Computed values

Task: estimate the TASK on r2SCAN geometries result for 3C-SiC (F-43m) with Ti on 6.25% of the Si sites (3.0×10²¹ cm⁻³) (periodic array of neutral dopants, at the undoped r2SCAN lattice, no spin-orbit coupling) (remark: not checked against measurements).
Answer: number of free carriers per dopant in the host's bands 0.00

Task: estimate the TASK on r2SCAN geometries result for 4H-SiC (P63mc) doped with oxygen to 1.3×10²¹ cm⁻³ (2.78% of the carbon sites) (periodic supercell, dopant charge state q = 0, k site next to 4 Si, undoped r2SCAN cell parameters, site point group Cs, SOC not included) (remark: not checked against measurements; another form is close in energy, and other methods may prefer it; one dopant per cell can't show mixed charge states).
Answer: number of free carriers per dopant in the host's bands 0.00

Q: What does LAK on r2SCAN geometries give for heavily germanium-doped AlAs (F-43m, 1.4×10²¹ dopant atoms/cm³ on 6.25% of the aluminum sites) (neutral dopants on a regular lattice, r2SCAN cell of the dopant-free crystal, SOC off) (remark: not checked against measurements; one dopant per cell can't show mixed charge states)?
A: The number of free carriers per dopant in the host's bands is 0.00.

Q: What does r2SCAN give for the F-43m InAs host with scandium incorporated at 3.12% of the indium lattice positions (5.6×10²⁰ cm⁻³) (non-SOC calculation, ordered array of charge-neutral dopants, undoped r2SCAN+rVV10 cell parameters) (remark: not checked against measurements)?
A: The number of free carriers per dopant in the host's bands is 0.00.

Q: What does TASK on r2SCAN geometries give for anatase TiO2 (I41/amd) with Ce on 1.56% of the Ti sites (4.6×10²⁰ cm⁻³) (periodic array of neutral dopants, at the undoped r2SCAN lattice, no spin-orbit coupling) (remark: not checked against measurements)?
A: The number of free carriers per dopant in the host's bands is 0.00.

Task: estimate the TASK on r2SCAN geometries result for Ga_Zn-doped cubic ZnS (F-43m) at 1.56% Zn-site occupancy (4.0×10^20 cm^-3) (neutral dopants on a regular lattice, r2SCAN cell of the dopant-free crystal, SOC off) (remark: not checked against measurements; one dopant per cell can't show mixed charge states).
Answer: number of free carriers per dopant in the host's bands 0.00

Q: What does r2SCAN give for InGaZnO4 (R3m) with S on 2.78% of the O sites (1.4×10²¹ cm⁻³) (crystal with Ga and Zn in separate layers, periodic array of neutral dopants, site beside 1 Ga and 3 Zn, at the undoped r2SCAN lattice, site symmetry m, no spin-orbit coupling) (remark: not checked against measurements; another form is close in energy, and other methods may prefer it)?
A: The number of free carriers per dopant in the host's bands is 0.00.

Q: What does LAK on r2SCAN geometries give for GaN (hexagonal, P63mc) with 6.25% As occupancy on the N site (2.7×10²¹ cm⁻³) (neutral dopants on a regular lattice, r2SCAN cell of the dopant-free crystal, SOC off) (remark: not checked against measurements)?
A: The number of free carriers per dopant in the host's bands is 0.00.

Q: What does TASK on r2SCAN geometries give for the F-43m AlP host with carbon incorporated at 1.56% of the aluminum lattice positions (3.8×10²⁰ cm⁻³) (neutral dopants on a regular lattice, r2SCAN cell of the dopant-free crystal, SOC off) (remark: not checked against measurements; one dopant per cell can't show mixed charge states)?
A: The number of free carriers per dopant in the host's bands is 0.00.

Task: estimate the TASK on r2SCAN geometries result for AlSb (F-43m) with Ge on 6.25% of the Al sites (1.1×10²¹ cm⁻³) (periodic array of neutral dopants, at the undoped r2SCAN+rVV10 lattice, no spin-orbit coupling) (remark: not checked against measurements; one dopant per cell can't show mixed charge states).
Answer: number of free carriers per dopant in the host's bands 0.00

Task: estimate the r2SCAN result for cubic SrTiO3 (Pm-3m) doped with Ce on 12.5% of the Ti sites (2.1×10²¹ cm⁻³) (neutral dopants on a regular lattice, r2SCAN cell of the dopant-free crystal, SOC off) (remark: not checked against measurements; forms that distort the whole host were lower).
Answer: number of free carriers per dopant in the host's bands 0.00

Task: estimate the HSE06 on r2SCAN geometries result for heavily scandium-doped InP (F-43m, 1.2×10²¹ dopant atoms/cm³ on 6.25% of the indium sites) (non-SOC calculation, ordered array of charge-neutral dopants, undoped r2SCAN+rVV10 cell parameters) (remark: not checked against measurements).
Answer: number of free carriers per dopant in the host's bands 0.00, calculated band gap of the undoped host 1.389 eV and calculated gap between the doped cell's filled and empty bands (at the sampled k-points) 1.679 eV

Task: estimate the LAK on r2SCAN+rVV10 geometries result for 2H-WSe2 (P63/mmc) with a substitutional Si_Se density of 6.7×10²⁰ cm⁻³ (2.08% of the Se sublattice) (layered crystal in bulk form, neutral dopant superlattice, r2SCAN+rVV10 cell parameters of the undoped host, SOC excluded) (remark: not checked against measurements; one dopant per cell can't show mixed charge states).
Answer: number of free carriers per dopant in the host's bands 0.00

Task: estimate the TASK on r2SCAN geometries result for the F-43m InAs host with gallium incorporated at 3.12% of the indium lattice positions (5.6×10²⁰ cm⁻³) (non-SOC calculation, ordered array of charge-neutral dopants, undoped r2SCAN+rVV10 cell parameters) (remark: not checked against measurements).
Answer: number of free carriers per dopant in the host's bands 0.00

Q: What does HSE06 on r2SCAN geometries give for MgZnO2 (Pmc21) with 12.5% of the Mg sites occupied by Sn (2.6×10²¹ cm⁻³) (ordered alloy supercell, periodic charge-neutral doping, pristine r2SCAN lattice constants, SOC not included) (remark: not checked against measurements; the host is distorted throughout the cell; one dopant per cell can't show mixed charge states)?
A: The number of free carriers per dopant in the host's bands is 0.00.

Q: What does r2SCAN give for the F-43m InP host with aluminum incorporated at 3.12% of the indium lattice positions (6.1×10²⁰ cm⁻³) (non-SOC calculation, ordered array of charge-neutral dopants, undoped r2SCAN+rVV10 cell parameters) (remark: not checked against measurements)?
A: The number of free carriers per dopant in the host's bands is 0.00.

Q: What does LAK on r2SCAN geometries give for AlN (P63mc) with C on 6.25% of the Al sites (3.0×10²¹ cm⁻³) (periodic array of neutral dopants, at the undoped r2SCAN lattice, site symmetry m, no spin-orbit coupling) (remark: not checked against measurements; one dopant per cell can't show mixed charge states)?
A: The number of free carriers per dopant in the host's bands is 0.00.